Calculated properties

Calculations on the reaction Ga(CH3)3(g) + H* → Ga(CH3)2* + CH4(g) (exchange with a surface group; the two bonds swap partners) at a surface Ge atom next to Si on (001)-oriented silicon with a chemisorbed hydrogen adlayer (2×1 reconstruction) (simulation cell of area 2.36 nm²) with transition-state theory on rev-vdW-DF2//r2SCAN+rVV10 (remark: not checked against measurements) yield a log10 of the reaction rate per free site (s⁻¹) from the gas phase at 1 Torr and 400 °C of -2.2, a log10 of the reaction rate per free site (s⁻¹) from the gas phase at 1 Torr and 600 °C of -1.3, a log10 of the reaction rate per free site (s⁻¹) from the gas phase at 1 Torr and 800 °C of -0.8, a log10 of the reaction rate per free site (s⁻¹) from the gas phase at 1 Torr and 1000 °C of -0.4, a log10 of the rate constant (s⁻¹) for reaction from the adsorbed state at 400 °C of 6.1 and a log10 of the rate constant (s⁻¹) for reaction from the adsorbed state at 600 °C of 7.5.